Computed values

SiH2Cl2 adsorbed on Ru/Si-terminated CsCl-type RuSi(110) precovered with 7.2 Cl per nm², 0.97 nm² cell by rev-vdW-DF2 (remark: the layer rearranges into a higher form than its reference, and a lower one may exist) => minimum adsorbate–surface Si–Ru distance 2.44 Å, minimum adsorbate–surface H–Ru distance 1.68 Å, longest chlorine-silicon bond length in the adsorbate 2.07 Å, longest silicon-hydrogen bond length in the adsorbate 1.74 Å
N,N-dimethylsilylamine adsorbed on clean Ru(10-10), coverage 1.09 per nm², reacted: split into SiC2H6N (on Ru) and 3 × H (on Ru), 3 Si-H bonds opened by rev-vdW-DF2 => shortest Si-Ru bond length between adsorbate and surface 2.45 Å